First-principles data

| Crystal | System | Theory | Remark | Result |
|---|---|---|---|---|
| bilayer of GaSe-type GaInS2 (S-In-Ga-S from the bottom) on GaSe in AbbA CbbC stacking | site order bottom to top, uppercase = anion, coherently strained layers | r²SCAN+rVV10 | not checked against measurements | relative stacking energy (reference: AbbA BaaB) 3.97 meV per unit cell; d_int (distance between the layers' facing atomic planes) 3.188 Å; electrostatic potential offset between vacuum plateaus (top minus bottom) 341.6 mV; wavenumber of the rigid-layer shear mode 13.4 cm-1; interlayer breathing mode frequency in the rigid-layer approximation 24.9 cm-1; interlayer electron transfer (bottom to top) 1.00 ×10¹² cm⁻² |
| bilayer of GaSe-type Ga2SSe (S-Ga-Ga-Se from the bottom) on GaSe midway between AbbA BaaB and AbbA CbbC stacking | site order bottom to top, uppercase = anion, coherently strained layers | r²SCAN+rVV10 | not checked against measurements | relative stacking energy (reference: AbbA BaaB) 14.57 meV per unit cell; d_int (distance between the layers' facing atomic planes) 3.357 Å; electrostatic potential offset between vacuum plateaus (top minus bottom) 214.9 mV |
| a bilayer of GaSe-type GaInTe2 (Te-Ga-In-Te from the bottom) on GaSe-type GaInTe2 (Te-In-Ga-Te from the bottom) with its upper layer shifted 5/12 of the cell's long diagonal from AbbA AccA stacking | sites lettered from the bottom, anions in capitals, AbbA BaaB is at 1/3 | r²SCAN+rVV10 | not checked against measurements | relative stacking energy (reference: AbbA BaaB) 10.84 meV per unit cell; d_int (distance between the layers' facing atomic planes) 3.587 Å |
| a bilayer of GaSe-type In2SSe (S-In-In-Se from the bottom) in AbbA AccA stacking | sites lettered from the bottom, anions in capitals | DFT (LDA) | not checked against measurements | relative stacking energy (reference: AbbA BaaB) 72.66 meV per unit cell; d_int (distance between the layers' facing atomic planes) 3.652 Å; electrostatic potential offset between vacuum plateaus (top minus bottom) 416.4 mV |
| a bilayer of GaSe-type GaInS2 (S-In-Ga-S from the bottom) on GaSe-type GaInS2 (S-Ga-In-S from the bottom) in AbbA AccA stacking | sites lettered from the bottom, anions in capitals | HSE06-D3(BJ) on r²SCAN+rVV10 geometries | not checked against measurements; sensitive to the layer spacing, which this method didn't relax | relative stacking energy (reference: AbbA BaaB) 101.39 meV per unit cell |
| an antiparallel bilayer of GaSe-type InS in AbbA CbbC stacking | sites lettered from the bottom, anions in capitals | HSE06-D3(BJ) on r²SCAN+rVV10 geometries | not checked against measurements; sensitive to the layer spacing, which this method didn't relax | relative stacking energy (reference: AbbA BaaB) -1.69 meV per unit cell |